Q: What does r²SCAN with half a core hole give for an O atom (neighbours Ga at 1.86 Å (which has 4 O), Zn at 1.92 Å (3 O), In at 2.21 Å (5 O)) in amorphous InGaZnO4 of low density (4.75 g/cm³) (defect-free, quenched sample 8, 1 eV broadening, energy scale calibrated to ZnO's measured peak) (remark: not checked against measurements; a learned potential made the glass)?
A: The O K-edge XAS peak cross-section (1st of 5 peaks) is 1.24 Mb, the cross section at the 2nd of 5 maxima in the O K-edge NEXAFS is 0.93 Mb, the maximum cross-section of the 3rd of 5 peaks in the O K-edge absorption spectrum is 0.67 Mb, the cross section at the 4th of 5 maxima in the O K-edge XANES is 0.53 Mb and the cross section at the 5th of 5 maxima in the O K-edge XANES is 0.49 Mb.